Computed values

| Crystal | System | Method | Remark | Result |
|---|---|---|---|---|
| adsorbate-free Si(100) with buckled Si-Si dimers in a p(2×2) arrangement | Si atom (bonded to 2 H and 2 I) of intact adsorbed SiH2I2, coverage 0.85 × 10¹⁴ cm⁻² | r²SCAN ΔSCF on r²SCAN+rVV10 geometries | its lab check passed, but had no case like this; at best metastable, as a reacted form is lower | initial-state part of the Si 2p3/2 shift (relative to the substrate's own line) 2.00 eV |
| bare (100) face of TiN | Si atom (bonded to N and 3 C) of intact adsorbed SiMe3(NMe2), coverage 0.86 × 10¹⁴ cm⁻² | r²SCAN ΔSCF on r²SCAN+rVV10 geometries | not checked against measurements | initial-state part of the Si 2p3/2 shift (relative to Si bonded to N and 3 C in gaseous SiMe3(NMe2), after adding the adsorbate-free surface's work function) 1.11 eV |